First-principles data

Trichloro(cyclopentadienyl)hafnium adsorbed on a full inhibitor layer of (dimethylamino)trimethylsilane (bound by SiMe3(NMe2) + H* → SiC3H9* + C2H7N; 2.8 per nm²) on amorphous SiO2 with 4.1 OH per nm² (1.45 nm² cell, gas at 10 Pa) was studied in transition-state theory on r²SCAN+rVV10 (remark: not checked against measurements; one patch of a glass that a learned potential made; the slab has a lower form; with estimated vibrations), where its common logarithm of the fraction of sites occupied by the intact molecule at equilibrium at 250 °C, disregarding reactions equals -9.2.